Rb₆Au₄BrCl (No. 139) was studied in HSE06, where its mean electron effective mass equals 0.38 electron masses.
Within r²SCAN+rVV10, ScCuSnS3 (Cmc21) is found to have a mean electron effective mass of 0.75 electron masses.
Within r²SCAN+rVV10, SnB₂TiO₆ (No. 148) (remark: doubtful) is found to have a mean electron effective mass of 2.02 electron masses.
Within MN15-L, KAuH3 (I4/mmm) (remark: doubtful) is found to have a mean electron effective mass of 0.33 electron masses.
Ca₂BaTe₃ (No. 164) was studied in TASK, where its mean electron effective mass equals 0.38 electron masses.
YScInN₃ (No. 156) was studied in PBEsol, where its mean electron effective mass equals 0.47 electron masses.
Cd₂HgZn₃S₆ (No. 156) was studied in GLLB-SC, where its mean electron effective mass equals 0.16 electron masses.
Within WC, Rb₂H₂SSe (No. 6) is found to have a mean electron effective mass of 0.36 electron masses.
BaCu₂TiTe₃Se (No. 1) was studied in r²SCAN+D3(BJ)-ATM (remark: doubtful), where its mean electron effective mass equals 1.11 electron masses.
KLi₂Bi (No. 59) was studied in r2SCAN, where its mean electron effective mass equals 0.16 electron masses.
CsRbNa₄Cu₂S₄ (No. 65) was studied in r2SCAN, where its mean electron effective mass equals 0.38 electron masses.
Within PBEsol, Ga₆AsP₃Sb₂ (No. 1) is found to have a mean electron effective mass of 0.05 electron masses.
NaK₂I₃ (No. 164) was studied in PBEsol, where its mean electron effective mass equals 0.30 electron masses.
AgCuZnSiSe₄ (No. 82) was studied in HSE06, where its mean electron effective mass equals 0.15 electron masses.
Within r²SCAN+D3(BJ), KLaSn₂O₆ (No. 44) is found to have a mean electron effective mass of 0.38 electron masses.
Within r²SCAN+D3(BJ), NbV3O10 (Pm) is found to have a mean electron effective mass of 2.73 electron masses.
Within r2SCAN, Y2In2AlN5 (R-3m) (remark: doubtful) is found to have a mean electron effective mass of 0.42 electron masses.
K2LiAs (R3m) was studied in HSE06, where its mean electron effective mass equals 0.16 electron masses.
Within mBEEF, CaHfN₂ (No. 129) (remark: doubtful) is found to have a mean electron effective mass of 0.36 electron masses.
Within LDA, Al5P2AsBi2 (I-4m2) is found to have a mean electron effective mass of 0.20 electron masses.
Within mBJ, PtTeO₄ (No. 82) is found to have a mean electron effective mass of 0.65 electron masses.
In2SnSe5 (P1) was studied in mBJ, where its mean electron effective mass equals 0.33 electron masses.
Within r2SCAN, Rb₃Sc₂AlSb₃H₃ (No. 146) (remark: doubtful) is found to have a mean electron effective mass of 1.22 electron masses.
Within rVV10, Sc2InGaS6 (Pm) (remark: doubtful) is found to have a mean electron effective mass of 0.60 electron masses.